HSEsol predicts that ordered Mg₀.₅Zn₀.₅Hf₂(110) (space group P4/mmm) (8.9 Å film) (remark: doubtful: it includes the strain energy of another functional's geometry) has a surface energy of 1.98 J/m^2.